Calculated properties

Q: What does DFT (r2SCAN) give for an O atom (bonded to 1 Ga and 3 Zn at 1.82 to 2.04 Å) in amorphous multicomponent oxide with In, Ga and Zn cations in a mole ratio of 1:3:6 (quenched, defect-free, sample ID 6) (remark: such values missed their lab check; a learned potential made the glass)?
A: The electric quadrupole coupling constant C_Q of the O-17 nucleus is -3.09 MHz and the asymmetry parameter of the nuclear quadrupole interaction is 0.55.

Q: What does HSE06 on r²SCAN geometries give for an O atom (bonded to 1 Ga and 3 Zn at 1.85 to 2.13 Å) in a-GaZnO (Ga:Zn = 2:1) (quenched, defect-free, sample ID 6) (remark: such values missed their lab check; a learned potential made the glass)?
A: The electric quadrupole coupling constant C_Q of the O-17 nucleus is 2.91 MHz.